β-silicon nitride, nitrogen interstitial, charge -1, on the N site with 3 Si at 1.73 to 1.74 Å, atom: N with 1 N at 1.54 Å and 3 Si at 1.70 to 2.15 Å, part of the defect; r2SCAN meta-GGA; Bader charge of N (ground state) -1.57 e